Computed values

We ran MACE-MPA-0 (machine-learned potential) on CsBiO2 (space group R-3m) and found that its E_f is -1.35 eV atom⁻¹.
When NaAuCl2 (sodium gold chloride) (space group Amm2, No. 38) is calculated with DFT-PBEsol, the E_f is -0.81 eV atom⁻¹.
When PbTiO4 (lead titanium oxide) (space group Cmmm, No. 65) is calculated with DFT-PBEsol, the E_f is -1.96 eV atom⁻¹.
We ran DFT-PBE on MgBe2Zn3Se6 (magnesium beryllium zinc selenide) (space group P31m, No. 157) (remark: doubtful: it includes the strain energy of another functional's geometry) and found that its E_f is -0.78 eV atom⁻¹.
We ran SevenNet-l3i5 (machine-learned potential) on GaAlNSb (space group P3m1, No. 156) and found that its E_f is -0.25 eV atom⁻¹.
When Ta2Nb3As5 (tantalum niobium arsenide) (space group C2/m, No. 12) is calculated with DFT-PBEsol, the E_f is -0.27 eV atom⁻¹.
When SrPbZrRuO6 (space group I-4, No. 82) is calculated with vdW-DF-C09 (remark: doubtful: it includes the strain energy of another functional's geometry), the E_f is -2.46 eV atom⁻¹.
We ran DFT-PBEsol on CdZnSiO4 (space group Imma, No. 74) and found that its E_f is -1.76 eV atom⁻¹.